YGe₃N₃ (P-3m1)
functional: DFT-r2SCAN
formation enthalpy: -0.3 eV atom⁻¹

TiCrPt₆ (P6₃/mmc)
functional: DFT-r2SCAN
formation enthalpy: -0.6 eV atom⁻¹

Zn₃CoTaN₄ (P-42m)
functional: DFT-r2SCAN
formation enthalpy: -0.2 eV atom⁻¹

Ti₂GeO₅ (P2₁/c)
functional: r²SCAN+U
formation enthalpy: -2.8 eV atom⁻¹

Ga₅RuO₄ (C2/m)
functional: DFT-r2SCAN
formation enthalpy: -1.4 eV atom⁻¹

W₁₅Sb₁₄ (P-3m1), NSP calculation
functional: r²SCAN+rVV10
formation enthalpy: 0.1 eV atom⁻¹

BaTeO₂(SO₄) (P2₁)
functional: DFT-r2SCAN
formation enthalpy: -1.9 eV atom⁻¹

TiMoF₈ (Cmmm)
functional: r²SCAN+U+rVV10
formation enthalpy: -3.1 eV atom⁻¹

Co₂Sb₂Se₅ (Pmc2₁), NSP calculation
functional: r²SCAN+rVV10
formation enthalpy: -0.2 eV atom⁻¹

silver bromide (AgBr) (P6₃/mmc)
functional: r²SCAN+rVV10
formation enthalpy: -0.4 eV atom⁻¹
experiment: AgBr (Fm-3m): formation enthalpy -100.4 kJ/mol (298.15 K)

Ga2TaSe5 (P1)
functional: r²SCAN+rVV10
formation enthalpy: -0.7 eV atom⁻¹

molybdenum oxydibromide (MoOBr₂) (C2/c)
functional: r²SCAN+U+rVV10
formation enthalpy: -1.1 eV atom⁻¹

Ba₂Mn(OH)₆ (P2₁/c)
functional: r²SCAN+U
formation enthalpy: -1.8 eV atom⁻¹

germanium carbide (GeC) (C2/m)
functional: r²SCAN+rVV10
formation enthalpy: 0.1 eV atom⁻¹

K₄MgTi₃S₈ (R-3m)
functional: DFT-r2SCAN
formation enthalpy: -1.6 eV atom⁻¹

TiGa₃Si₂ (Pmmn)
functional: DFT-r2SCAN
formation enthalpy: -0.2 eV atom⁻¹